A C atom (bonded to 3 H and N; one of 3 alike) of intact adsorbed AlH3(NMe3) on Ru(0001), with a quarter layer of O in hcp hollows (2×2) (coverage 0.99 per nm²) was studied in RPBE ΔSCF on r2SCAN+rVV10 geometries (remark: not checked against measurements; at best metastable, as a reacted form is lower; the hole is probably overscreened in this small cell), where its core-level C 1s binding-energy shift (relative to C bonded to 3 H and N in gaseous AlH3(NMe3), after adding the adsorbate-free surface's work function) equals -1.18 eV.
Within PBEsol ΔSCF on r2SCAN+rVV10 geometries, a C atom (bonded to H and 2 C, and to Al of the surface) of intact adsorbed ZrCp(NMe2)3 on bare α-Al2O3(0001) (coverage 0.73 per nm²) (remark: not checked against measurements; partly dissociated, with a bond stretched by over 18%; at best metastable, as a reacted form is lower) is found to have a core-level C 1s binding-energy shift (relative to C bonded to H, 2 C and Zr in gaseous ZrCp(NMe2)3) of -0.45 eV.
Within PBEsol ΔSCF on r2SCAN+rVV10 geometries, a C atom (in C3H9Si; bonded to 3 H and Si; one of 3 alike) of reacted SiMe3(NHSiMe3) (split into C3H9Si (on O) and C3H10NSi (on Zr)) on clean monoclinic ZrO2(-111) slab (coverage 0.75 per nm²) (remark: not checked against measurements; other products may be lower) is found to have a core-level C 1s binding-energy shift (relative to C bonded to 3 H and Si in gaseous SiMe3(NHSiMe3)) of -0.30 eV.
A C atom (in C9H23HfN3; bonded to 3 H and N; C-N 1.45 Å; one of 2 alike) of the adsorbed product of the step O-Hf(NEtMe)3* + H → O-Hf(NEtMe)2(NMeCHMe)* + H2 (earlier: Hf(NEtMe)4 binds at O-H and loses NEtMe as HNEtMe) on α-cristobalite SiO2(101) slab with single (Q3) silanols at a coverage of 4.9 nm⁻² (coverage 0.61 per nm²) was studied in PBEsol ΔSCF on r2SCAN+rVV10 geometries (remark: not checked against measurements; the product may have lower forms), where its ΔBE(C 1s) relative to C bonded to 3 H and 1 N in Hf(NEtMe)4(g) equals -0.14 eV.
A C atom (bonded to F and 2 C; one of 2 alike) of intact adsorbed hexafluorobutadiene on 0.5 ML O(3-fold hollow)/Mo(110)-(2×1) (coverage 0.89 per nm²) was studied in r2SCAN ΔSCF on r2SCAN+rVV10 geometries (remark: not checked against measurements; a bond of the surface opens), where its core-level C 1s binding-energy shift (relative to C bonded to 2 C and F in gaseous C4F6, after adding the adsorbate-free surface's work function) equals -2.83 eV, its initial-state part of the C 1s shift (relative to C bonded to 2 C and F in gaseous C4F6, after adding the adsorbate-free surface's work function) equals -0.16 eV and its final-state (screening) part of the C 1s shift (relative to C bonded to 2 C and F in gaseous C4F6, after adding the adsorbate-free surface's work function) equals -2.67 eV.
Within PBEsol ΔSCF on r2SCAN+rVV10 geometries, a C atom (in C3H9Si; bonded to 3 H and Si; one of 3 alike) of the adsorbed product of the step N-H* + SiMe3(NMe2) → N-SiMe3* + HNMe2 on NH2/H-terminated Si(100)-(2×1) (one of each per dimer, all NH2 on the same side of the dimer row) (coverage 0.85 per nm²) (remark: not checked against measurements; the product may have lower forms) is found to have a ΔBE(C 1s) vs. C bonded to 3 H and 1 Si in Me3SiNMe2(g) of -0.98 eV.
Within r2SCAN ΔSCF, a nearest-neighbor Sn_C–H_i pair in C (carbon) (Fd-3m) (charge +1, atom: C with 1 H at 1.03 Å, 3 C at 1.55 Å and 1 Sn at 1.95 Å, 1.0 Å from the defect) (remark: such values missed their lab check; it made C-H's shift too negative) is found to have a C 1s core-level binding energy shift from the defect-free crystal of 0.57 eV.
A C atom (bonded to 2 H, C and Si) of intact adsorbed (3-aminopropyl)triethoxysilane on hydroxylated monoclinic HfO2(-111) surface (2.3 terminal OH/nm², 2.3 bridging OH/nm²) (coverage 0.76 per nm²) was studied in HSE06 ΔSCF on r2SCAN+rVV10 geometries (remark: not checked against measurements; partly dissociated, with a bond stretched by over 18%; a bond of the surface opens), where its core-level C 1s binding-energy shift (relative to C bonded to 2 H, C and Si in gaseous APTES) equals -0.75 eV.
Within RPBE ΔSCF on r2SCAN+rVV10 geometries, a C atom (in C2H5Zn; bonded to 3 H and C) of reacted ZnEt2 (split into C2H5Zn (on Co and Si) and C2H5 (on Si)) on bare CoSi2(111), ending in a Si-Co-Si trilayer (coverage 0.91 per nm²) (remark: not checked against measurements; other products may be lower) is found to have a C 1s core-level shift vs. C bonded to 3 H and C in gaseous DEZ (adsorbate-free surface work function added) of -1.44 eV.
Within PBEsol ΔSCF on r2SCAN geometries, a nearest-neighbor C_i–O_i pair in 4H-silicon carbide (4H polytype, charge +2, on the C site with 4 Si at 1.88 to 1.90 Å, atom: C with 2 C at 1.39 to 1.43 Å and 1 Si at 1.75 Å, part of the defect) (remark: such values missed their lab check; less sure, as charge may have moved towards the hole) is found to have a C 1s core-level binding energy shift relative to the average over C sites in the perfect crystal of 2.00 eV.
Within r2SCAN ΔSCF on r2SCAN+rVV10 geometries, a C atom (bonded to N and 2 C; C-N 1.36 Å, C-C 1.40 to 1.41 Å) of intact adsorbed benzotriazole on O-covered Ir(111) (0.25 ML, fcc sites, 2×2) (coverage 0.98 per nm²) (remark: not checked against measurements) is found to have a core-level C 1s binding-energy shift (relative to C bonded to N and 2 C in gaseous benzotriazole, 1.38, 1.40 and 1.41 Å from its heavy neighbours, after adding the adsorbate-free surface's work function) of -0.16 eV, an initial-state part of the C 1s shift (relative to C bonded to N and 2 C in gaseous benzotriazole, 1.38, 1.40 and 1.41 Å from its heavy neighbours, after adding the adsorbate-free surface's work function) of 1.64 eV and a final-state (screening) part of the C 1s shift (relative to C bonded to N and 2 C in gaseous benzotriazole, 1.38, 1.40 and 1.41 Å from its heavy neighbours, after adding the adsorbate-free surface's work function) of -1.80 eV.
Within RPBE ΔSCF on r2SCAN+rVV10 geometries, a C atom (bonded to H and 2 C, and to Ni of the surface) of intact adsorbed hexafluoroacetylacetone (enol) on clean NiAl(110) (coverage 1.08 per nm²) (remark: not checked against measurements) is found to have a core-level C 1s binding-energy shift (relative to C bonded to H and 2 C in gaseous Hhfac, after adding the adsorbate-free surface's work function) of -2.40 eV.